{"compound": "Ru3GaGe2", "space_group": "P6/mmm", "system": "P6/mmm order with 30% unlike pairs", "method": "HSE06", "density of states within about 0.4 eV of the Fermi level [states/eV per atom]": 0.681}
{"compound": "HfPd6Ge4", "space_group": "P-6m2", "method": "r2SCAN", "density of states within about 0.4 eV of the Fermi level [states/eV per atom]": 0.333}
{"compound": "PuGe3", "space_group": "P4/mmm", "method": "r²SCAN-L", "density of states within about 0.4 eV of the Fermi level [states/eV per atom]": 1.027, "largest spin moment on one atom [μB]": 4.911}
{"compound": "PtTaSi", "space_group": "Pnma", "system": "-0.75% biaxial strain in the (001) plane", "method": "TASK", "density of states within about 0.4 eV of the Fermi level [states/eV per atom]": 0.450}
{"compound": "TaVIr10", "space_group": "Imm2", "system": "+3.6% biaxial strain in the (001) plane", "method": "PBEsol", "density of states within about 0.4 eV of the Fermi level [states/eV per atom]": 0.929, "energy relative to the unstrained cell [meV/atom]": 69.41, "mean in-plane stress, positive in tension [GPa]": 20.23}
{"compound": "HfZrPd6", "space_group": "P4/mmm", "method": "HSE03", "remark": "doubtful: the average over energy may be far from the value at the Fermi level itself, and can even change the other way", "density of states within about 0.4 eV of the Fermi level [states/eV per atom]": 0.480}
{"compound": "NbLa4Se2S", "space_group": "Fmmm", "method": "r2SCAN", "density of states within about 0.4 eV of the Fermi level [states/eV per atom]": 0.887}
{"compound": "Sr4Zn8SnGeSi6", "space_group": "I-42m", "method": "r2SCAN", "density of states within about 0.4 eV of the Fermi level [states/eV per atom]": 0.170}